Simulation summary

We ran DFT-r2SCAN on VRuRhIr intermetallic (Pmmm, no. 47) and found that its density is 13.70 g/cm³, its signed distance to the hull of all other phases (positive above) is 17 meV per atom, its cohesive energy is 6.26 eV atom⁻¹ and its density of states at the Fermi level is 0.75 per eV per atom.
We ran r²SCAN+rVV10 on Cd4P2IBr (I-42m) and found that its density is 4.96 g/cm³, its signed distance to the hull of all other phases (positive above) is 45 meV per atom and its cohesive energy is 2.30 eV atom⁻¹.
We ran r²SCAN+rVV10 on the zinc zirconium titanium telluride Zn2ZrTiTe6 (C2/m, no. 12) and found that its density is 5.68 g/cm³, its signed distance to the hull of all other phases (positive above) is 120 meV per atom, its cohesive energy is 3.59 eV atom⁻¹ and its density of states at the Fermi level is 0.07 per eV per atom.
When the platinum silicide Pt4Si (P4/mmm, no. 123) is calculated with DFT-r2SCAN, the density is 17.45 g/cm³, the signed distance to the hull of all other phases (positive above) is 12 meV per atom, the cohesive energy is 5.95 eV atom⁻¹ and the density of states at the Fermi level is 0.49 per eV per atom.
When the niobium ruthenium sulfide NbRuS4 (C2/m, no. 12) is calculated with r²SCAN+rVV10, the density is 4.72 g/cm³, the signed distance to the hull of all other phases (positive above) is 75 meV per atom and the cohesive energy is 5.20 eV atom⁻¹.
When Sr3Al5P (Imm2) is calculated with DFT-r2SCAN, the density is 3.14 g/cm³, the signed distance to the hull of all other phases (positive above) is 121 meV per atom, the cohesive energy is 3.39 eV atom⁻¹ and the density of states at the Fermi level is 0.22 per eV per atom.
We ran DFT-HSE06 on Fe16Al4Ge3O32 (P1, no. 1) and found that its density is 5.01 g/cm³ and its signed distance to the hull of all other phases (positive above) is 43 meV per atom.
We ran DFT-r2SCAN on the vanadium manganese aluminum silicide V5Mn4Al2Si (P-3m1, no. 164) and found that its density is 5.86 g/cm³, its signed distance to the hull of all other phases (positive above) is 72 meV per atom, its cohesive energy is 4.35 eV atom⁻¹ and its density of states at the Fermi level is 0.20 per eV per atom.